DFT results

r²SCAN+rVV10 gives the reaction Si-C + NH3 → Si-NH2 + H-C of one molecule with one Si-C bond in hydrogenated amorphous silicon carbonitride (SiCN:H) with 39% H (modelled as Si36N22C28H54) (at one 1.9 Å bond picked as typical, with the attacked Si bonded to 1 N and 3 C, and the leaving C to 1 H and 3 Si at angles of 104°, 110° and 121° to the bond, in the product) (remark: the glass is a bond-switching model) a partial charge of the attacked silicon from Bader analysis of 2.86 e, a q_Bader(leaving C) of -1.32 e, a q_Bader(N of the molecule) of -1.59 e and a Bader effective charge of the H atom that undergoes transfer of -0.10 e.

RPBE gives Ni at the symmetric Σ11 (113)[1-10] tilt GB in face-centered cubic Rh (solute coverage 1.19 atoms/nm²) (remark: the same calculation in r2SCAN missed its lab check) an energy change on moving the solute from its most stable bulk Rh site to the most stable segregation site (negative if bound) of -0.08 eV.

r²SCAN predicts that PdBi (space group P63/mmc) (remark: not checked against measurements) has a G/A (ballistic) across (0001) of 0.699 ×10¹⁵ S/m², a G/A (ballistic) across (10-10) of 0.737 ×10¹⁵ S/m², a G/A (ballistic) across (11-20) of 0.763 ×10¹⁵ S/m², a G/A (ballistic) across (10-11) of 0.718 ×10¹⁵ S/m² and a ⟨G/A⟩ in the ballistic limit, averaged over all plane normals of 0.716 ×10¹⁵ S/m².

scalar-relativistic r²SCAN predicts that the strontium–tellurium neutral-atom pair in isolation (lowest-lying electronic state obtained) has an excitation energy from the lowest to the next electron configuration found at 0.8 Å of 0.79 eV, an excitation energy from the lowest to the next electron configuration found at 0.9 Å of 0.76 eV, an excitation energy from the lowest to the next electron configuration found at 1 Å of 0.72 eV, an excitation energy from the lowest to the next electron configuration found at 1.1 Å of 0.67 eV, an excitation energy from the lowest to the next electron configuration found at 1.2 Å of 0.12 eV and an excitation energy from the lowest to the next electron configuration found at 1.3 Å of 0.60 eV.